DFT results

According to PBE, TiHf2NbSi4 (Pmmm, no. 47) has a density of states within about 0.2 eV of the Fermi level of 0.541 states/eV per atom.
According to PBE, Ti2VMoSi8 (C222, no. 21) has a lattice constant a of 8.202 Å, a lattice constant b of 8.533 Å, a lattice constant c of 4.695 Å, a density of 4.722 g/cm³, a mean distance to the nearest neighbour of 2.510 Å and a shortest distance from V to its first shell of neighbours of 2.527 Å.
At the PBEsol level, BaSc2ZrS4 (C2/m, no. 12) (remark: doubtful: it includes the strain energy of another functional's geometry) shows an energy of formation of -1.8 eV/atom.
At the PBEsol level, MoB-type tungsten monoboride (biaxially strained by -3% in the (001) plane, cell otherwise fixed) shows a density of states within about 0.2 eV of the Fermi level of 0.278 states/eV per atom.
At the PBEsol level, Ti4MoN5 (R-3m, no. 166) (+2% (0001) biaxial strain) shows a computed band gap of 0.0 eV.
According to PBEsol, LiAgP2S6 (C2) (-0.5% biaxial strain in the (010) plane) (remark: doubtful) has a hole mass (harmonic mean over directions) of 0.958 m_e.
According to PBEsol, Ti3MoAl8 (Imm2, no. 44) (+1.5% (001) biaxial strain) has a volume of 16 Å³/atom.
According to EAM (force field), Fe4Co3Pt (P4/mmm, no. 123) (+2% (100) biaxial strain) has a volume of 12 Å³/atom.
According to PBE, lithium cobalt(II) phosphate (R-3, no. 148) (remark: doubtful: it includes the strain energy of another functional's geometry) has an energy of formation of -1.8 eV/atom.
According to r2SCAN, a two-dimensional crystal of indium(II) sulfide has an ionization energy of 6.6 eV.
According to PBEsol, Mg2AsI (R3m, no. 160) (-3% strain applied along the [11-20] axis) has a lattice constant a of 4.442 Å, a lattice constant c of 22.24 Å, a density of 3.365 g/cm³, a mean distance to the nearest neighbour of 2.600 Å, a shortest distance from I to its first shell of neighbours of 2.928 Å and a longest distance from I to its first shell of neighbours of 3.312 Å.
According to MACE-MPA-0+D3(BJ) (machine-learned potential), magnesium hafnate (P4mm, no. 99) (remark: without LO-TO splitting) has a top optical phonon of 650 cm-1.